When P segregated at the fcc Rh Σ5 (310)[001] symmetric tilt GB (interstitial, 1.09 solute atoms per nm²) is calculated with DFT (r2SCAN), the minimum P-Rh distance is 2.25 Å, the phosphorus solute charge by Bader partitioning is 0.14 e and the additional expansion perpendicular to the boundary plane vs. the clean boundary is 0.09 Å.